Calculated properties

According to r2SCAN meta-GGA, an O atom (bonded to 3 Ga; 3.77 Å from the defect) at interstitial H (charge -1; as a hydroxyl; nearest metals Zn at 2.2 Å, Ga at 2.5 Å, Zn at 2.5 Å, Zn at 2.7 Å and Ga at 3.0 Å) in a-GaZnO (Ga:Zn = 1:1) (remark: such values missed their lab check; a learned potential made the glass; metals trap two of the electrons) has an electric quadrupole coupling constant C_Q of the O-17 nucleus of 6.09 MHz and an EFG tensor asymmetry of 0.26.
According to LAK on r2SCAN geometries, an O atom (bonded to 2 In and 1 Ga at 1.92 to 2.14 Å) in a-InGaO (In:Ga = 2:1) (defect-free quenched configuration #3) (remark: such values missed their lab check; a learned potential made the glass) has an electric quadrupole coupling constant C_Q of the O-17 nucleus of 3.30 MHz.
At the HSE06 on r2SCAN geometries level, an O atom (bonded to 2 In and 1 Ga; 3.47 Å from the defect) at an O vacancy (charge 0; the missing O was bonded to 2 Ga; nearest metals Ga at 1.6 Å, Ga at 1.7 Å, Ga at 2.6 Å, In at 3.3 Å and In at 3.5 Å) in a-InGaO (In:Ga = 1:2) (remark: such values missed their lab check; a learned potential made the glass) shows an electric quadrupole coupling constant C_Q of the O-17 nucleus of 6.00 MHz.
According to LAK on r2SCAN geometries, an O atom (bonded to 2 Ga and 1 Zn; 3.87 Å from the defect) at interstitial H (charge -1; as a hydroxyl; nearest metals Ga at 2.5 Å, Ga at 2.7 Å, Ga at 3.1 Å, Ga at 3.3 Å and Ga at 3.3 Å) in amorphous Ga-Zn oxide (Ga:Zn = 2:1) (remark: such values missed their lab check; a learned potential made the glass; metals trap two of the electrons; includes a lasting rearrangement of the glass) has an electric quadrupole coupling constant C_Q of the O-17 nucleus of 5.82 MHz.